Simulation summary

Task: estimate the DFT-r2SCAN result for the (211) facet of Si (silicon) (Fd-3m) (18.9 Å slab, a cut that shares one atomic plane's atoms between the two sides, reconstructed in a cell of 3.85 × 18.84 Å, for the Si atom 0.47 Å below the outermost atom) (remark: may depend on the slab's thickness; the slab may have begun to change phase, so it may depend on the thickness).
Answer: net Bader charge 0.07 e, nearest-neighbor Si-Si distance 2.352 Å and local magnetic moment 0.24 μ_B